Simulation summary

When C2 N2 Ta1 W3 (Cm, no. 8) (uniaxial [001] strain of +1.6%, laterally clamped) is calculated with optB88-vdW, the density of states within about 0.2 eV of the Fermi energy is 0.238 states/eV per atom.

When As2 O2 Pt1 (R-3m, no. 166) is calculated with vdW-DF3-opt2 (remark: doubtful), the density of states within about 0.2 eV of the Fermi energy is 0.357 states/eV per atom.

We ran LDA+SOC on Al1 Ca1 Ge1 (P-6m2, no. 187) (cell parameters taken from BaAlGe) and found that its density of states within about 0.2 eV of the Fermi energy is 0.467 states/eV per atom and its average v<sub>F</sub> is 6.096 10⁵ m/s.

When Al1 B1 Fe6 Ga1 (P-6, no. 174) (spin-paired calculation) is calculated with GGA-PBEsol, the density of states within about 0.2 eV of the Fermi energy is 1.783 states/eV per atom and the energy relative to the ferromagnetically initialized state is 250.7 meV per Fe atom.

We ran DFT-LDA on Hf1 Sn2 Te6 (C2/m, no. 12) (remark: doubtful) and found that its density of states within about 0.2 eV of the Fermi energy is 0.535 states/eV per atom.

When Ag4 In2 Sn1 (R-3m, no. 166) is calculated with r²SCAN, the density of states within about 0.2 eV of the Fermi energy is 0.324 states/eV per atom.

When C1 Fe1 La1 N1 (P4/nmm, no. 129) (at a pressure of 15 GPa) is calculated with BLYP, the density of states within about 0.2 eV of the Fermi energy is 0.369 states/eV per atom.

We ran HSE on B1 Fe6 Ga1 In1 (P-6, no. 174) (magnetic ordering: ferromagnetic) and found that its density of states within about 0.2 eV of the Fermi energy is 0.250 states/eV per atom, its degree of spin polarisation around E<sub>F</sub> is -20.65 % and its maximum atom-resolved spin moment is 3.016 μ_B.

We ran r²SCAN on Y2C (R-3m) and found that its density of states within about 0.2 eV of the Fermi energy is 0.772 states/eV per atom, its average v<sub>F</sub> is 2.291 10⁵ m/s, its isotropic shear modulus μ (Hill approximation) is 30.42 GPa, its VRH-averaged elastic modulus E is 79.10 GPa, its single-crystal elastic constant C11 is 150.7 GPa and its single-crystal elastic constant C12 is 49.36 GPa.

We ran PBEsol+D3(BJ) on Ga1 In3 Te4 (Pmmm, no. 47) (-2.4% axial strain in the [010] direction) and found that its density of states within about 0.2 eV of the Fermi energy is 0.439 states/eV per atom.

We ran rVV10 on WSnTe4 (Cm) and found that its density of states within about 0.2 eV of the Fermi energy is 0.590 states/eV per atom.

When Mo2 Ru3 (P3m1, no. 156) (at a pressure of 4 GPa) is calculated with GGA-PBEsol, the density of states within about 0.2 eV of the Fermi energy is 0.890 states/eV per atom.